First-principles data

According to r2SCAN on HSE06 geometries, the vacancy–nitrogen complex (V_{B}–N_{B}) in hexagonal boron nitride (at the measured lattice, charge -2, spin 1/2, about C1 symmetry, nucleus: B with 3 N at 1.42 to 1.52 Å, 2.55 Å from the atom with the most spin) has a ¹¹B quadrupolar coupling constant C_Q of 3.77 MHz and a spin-up minus spin-down electron count in the atom's Voronoi cell of 0.025 electrons.